First-principles data

Calculations on HfSi2 [Cmcm] (Si-rich by 0.2 at.%) with PBEsol + transition-state theory with r²SCAN vibrations (remark: the same calculation in r2SCAN missed its lab check on diffusion in compounds; a lower path may exist) yield a Arrhenius activation energy at 300 °C of the net-transport (not tracer) diffusivity of Hf (along b) of 6.49 eV, a log10 of the net-transport (not tracer) diffusivity of Hf in cm²/s at 100 °C (along b) of -87.2, a log10 of the net-transport (not tracer) diffusivity of Hf in cm²/s at 300 °C (along b) of -56.6 and a log10 of the net-transport (not tracer) diffusivity of Hf in cm²/s at 400 °C (along b) of -48.1.